{"compound": "rhombohedral SrLi4CTe", "space_group": "R3m", "system": "at 6 GPa", "method": "PET-OMat-S (machine-learned potential)", "remark": "without LO-TO splitting", "highest phonon wavenumber at q = 0 (without LO–TO splitting) [cm^-1]": 554}
{"compound": "tetragonal NbWAl6", "space_group": "P4/mmm", "method": "PET-OMAD-S (machine-learned potential)", "remark": "without LO-TO splitting", "highest phonon wavenumber at q = 0 (without LO–TO splitting) [cm^-1]": 366}
{"compound": "tetragonal Ag2InSb", "space_group": "P4/mmm", "method": "PET-OMat-S (machine-learned potential)", "remark": "without LO-TO splitting", "highest phonon wavenumber at q = 0 (without LO–TO splitting) [cm^-1]": 113}
{"compound": "Zn2STe", "space_group": "P-4m2", "method": "PET-OMAD-S (machine-learned potential)", "remark": "without LO-TO splitting", "highest phonon wavenumber at q = 0 (without LO–TO splitting) [cm^-1]": 266}